{"formula": "RuB2", "sg": "Pmmn", "xc": "r²SCAN+rVV10", "density [g/cm³]": 7.60, "energy above competing phases [meV/atom]": -15, "cohesive energy [eV/atom]": 6.72, "states at Fermi level [per eV per atom]": 0.18, "observed": "density = 7.567 g/cm³ (X-ray)"}
{"formula": "β-MoB2", "sg": "R-3m", "xc": "r²SCAN+rVV10", "density [g/cm³]": 7.16, "energy above competing phases [meV/atom]": -55, "cohesive energy [eV/atom]": 6.63, "states at Fermi level [per eV per atom]": 0.31, "observed": "density = 7.12 g/cm³ (rhomb); MoB2 (phase not stated): cohesive energy = 446.1 kcal/mol (derived from formation enthalpy at 298 K)"}
{"formula": "LiPtIn2", "sg": "Fm-3m", "xc": "r²SCAN", "density [g/cm³]": 10.24, "energy above competing phases [meV/atom]": 21, "cohesive energy [eV/atom]": 3.61, "states at Fermi level [per eV per atom]": 0.23}